{"compound": "Cs2NaLiSiO4", "space_group": "P1", "method": "PBEsol", "remark": "doubtful", "harmonic mean of the directional hole effective masses [m_e]": 5.657}
{"compound": "CoNiSi4", "space_group": "P4/nmm", "system": "(100) surface, 7.6 Å film", "method": "PBE", "theoretical VBM–CBM gap [eV]": 0.00}
{"compound": "Al3P2As", "space_group": "P3m1", "system": "under -1.2% of biaxial strain in the (0001) plane ({111} on the underlying cubic axes)", "method": "PBEsol", "a [Å]": 3.870, "c lattice constant [Å]": 9.660}
{"compound": "litharge (lead(II) oxide)", "system": "neutral Li in an interstitial position, calculated in a cell of 32 atoms", "method": "PBE", "theoretical largest spacing between adjacent energy levels near the Fermi level [eV]": 0.907, "theoretical highest occupied to lowest unoccupied eigenvalue gap [eV]": 0.000, "observed": "undoped PbO (α, P4/nmm): band gap = 1.96 eV (direct)"}
{"compound": "Fe2CoNi", "space_group": "Cmcm, #63", "system": "(001) face, 6.1 Å thick film", "method": "r2SCAN", "remark": "doubtful: it includes the strain energy of another functional's geometry", "surface formation energy [J m-2]": 2.19}
{"compound": "HYO2", "space_group": "Pmn21, #31", "method": "PBE", "static dielectric constant": 13.0}
{"compound": "NbWSi4", "space_group": "C2/m, #12", "method": "PET-OMAD-S (machine-learned potential)", "lowest zone-center optical phonon frequency (negative if imaginary) [cm⁻¹]": 166.8}
{"compound": "MoVS3Se", "space_group": "P3m1, #156", "system": "neutral Se-site vacancy, 24-atom cell, μ_i = μ_i(pure element)", "method": "PET-OMat-S (machine-learned potential)", "remark": "doubtful: it includes the strain energy of another functional's geometry", "defect formation energy [eV]": 2.42}